Co (space group No. 194), randomly distributed substitutional Si on Co sites, concentration of 12.0 per 100 lattice sites, magnetic moments initialized parallel by DFT-PBEsol => magnetic moment magnitude averaged over atoms 1.18 Bohr magnetons, largest absolute magnetic moment on any atom 1.59 Bohr magnetons